DFT results

Formula & Symmetry & Theory & Result \\
\hline
Mo2S3 & P21/m & r2SCAN & R(450 nm) 42 %; R(550 nm) 40 %; R(633 nm) 40 %; R(650 nm) 40 % \\
YMgPt2Al2 & P-3m1 & r2SCAN & plasma frequency ω_p 5.75 eV; Fermi-surface rms average of v_F 7.09 ×10⁵ m/s; resistivity–mean free path product (ρλ) 11.2 ×10⁻¹⁶ Ω m²; minimum plasma frequency 5.39 eV; maximum plasma frequency 5.93 eV; figure of merit ρλ along the optimal transport axis 10.8 ×10⁻¹⁶ Ω m² \\
orthorhombic SnIn2Au4Sb & Fmmm, orthorhombic & r2SCAN & electron occupation of the 5d subshell per gold atom 9.6; occupied Au 5d band centre relative to E_F -4.78 eV; electron occupation of the 5s subshell per indium atom 1.5; occupied In 5s band centre relative to E_F -5.05 eV; electron occupation of the 5p subshell per indium atom 1.8; occupied In 5p band centre relative to E_F -3.75 eV \\
monoclinic Al2CaBa2Sb4 & C2/m, monoclinic & r²SCAN+rVV10 & nearest-neighbour bond length d(Al–Sb) 2.61 Å; nearest-neighbour bond length d(Ca–Sb) 3.15 Å; nearest-neighbour bond length d(Ba–Sb) 3.52 Å \\
monoclinic PtLiRb3O4 & C2/c, monoclinic & r2SCAN & electron mass 3° off the a-axis 44 m₀; electron mass parallel to the b-axis 49 m₀ \\
orthorhombic MnRbCsF5 & Pmmm, orthorhombic & r²SCAN+U shifted to the HSE06 gap & E_onset (direct absorption, α = 1/μm) 6.50 eV; calculated absorption onset relative to the band gap 2.39 eV; E_onset (direct absorption, α = 10/μm) 6.90 eV; direct absorption coefficient at 589 nm 0.00 per μm; ideal solar cell efficiency η (thickness L = 0.5 μm, direct absorption) 0.0 % \\
trigonal PtSrSeO6 & P312, trigonal & r²SCAN shifted to the HSE06 gap & refractive index perpendicular to the c axis at 589 nm 2.20; refractive index along the c axis at 589 nm 1.96 \\
tetragonal CuRu4Zr5 & P4/mmm, tetragonal & r2SCAN & R(450 nm) 45 %; R(550 nm) 50 %; R(633 nm) 54 %; R(650 nm) 55 % \\
Na2HoYSe4 & P2/m & r²SCAN+rVV10 & ΔE(VB1–VB2) 0.00 eV \\
orthorhombic IrNiGe & Pnma, orthorhombic & r2SCAN & magnetisation μ_0M 0.11 T; spin polarisation at the Fermi level -29 % \\
orthorhombic BeKCsH4 & Cmcm, orthorhombic & r2SCAN & density of states effective mass for electrons 1.3 m₀; CB effective density of states at 300 K 3.6e+19 per cm³; energy separation to the next conduction band 0.46 eV; m_h* 1.5 m₀; hole DOS effective mass 1.8 m₀; 300 K effective density of valence-band states N_V 5.9e+19 per cm³ \\
tetragonal Zn3Mg2Sc & P4/mmm, tetragonal & r2SCAN & heat of formation -0.20 eV atom⁻¹ \\